Task: estimate the DFT-LDA result for Cs4SnO4 (space group C2/m).
Answer: mean electron mass 0.37 electron masses

Q: What does HSE06+D3 give for hexachlorobenzene (C$_6$Cl$_6$) (ε$_{biax}$ = +1% in the (100) plane) (remark: doubtful)?
A: The mean electron mass is 3.67 electron masses.

Task: estimate the GGA-PBEsol result for FrCsNaSb (space group P$\bar{3}$m1).
Answer: mean electron mass 0.12 electron masses

Task: estimate the HSE06 hybrid DFT result for Ca3Nb2O8 (space group R-3m).
Answer: mean electron mass 0.46 electron masses

Q: What does GGA-PBEsol give for MgCd$_2$Zn$_2$O$_5$ (space group P1) (ε$_{biax}$ = -1% in the (001) plane) (remark: doubtful: it relaxed to a cell whose proportions differ from the given one's by over 8%)?
A: The mean electron mass is 0.11 electron masses.

Q: What does rev-vdW-DF2 give for Hf$_3$S$_5$Se (space group Cm) ([010], [100] shear strain component = +2.25%) (remark: doubtful)?
A: The mean electron mass is 0.54 electron masses.

Measurements on CuGaS2 (I-42d) find an electron mass of 0.13 m_e (phase-shift-difference).
Task: estimate the r2SCAN meta-GGA result for chalcopyrite CuGaS2 (space group I-42d).
Answer: mean electron mass 0.17 electron masses

Q: What does GGA-PBEsol give for Mg$_4$Sn$_3$GeAs$_8$ (space group P1)?
A: The mean electron mass is 0.06 electron masses.